Task: estimate the r2SCAN meta-GGA result for a neutral Mg vacancy in SrMg2Pt in Cmcm (Mg-rich).
Answer: defect formation enthalpy ΔHf 1.29 eV

Q: What does r2SCAN meta-GGA give for a neutral Al vacancy defect in H-phase Ti2AlC (aluminum-rich environment)?
A: The defect formation enthalpy ΔHf is 3.04 eV.

Q: What does r2SCAN meta-GGA give for a neutral O vacancy defect in HfSnO4 in Cmmm (4i site at (0, 0.31, 0), O-rich conditions)?
A: The defect formation enthalpy ΔHf is 4.92 eV.

Q: What does r2SCAN meta-GGA give for a neutral Sr vacancy in SrAg2Si2 in I4/mmm (Sr-rich)?
A: The defect formation enthalpy ΔHf is 4.02 eV.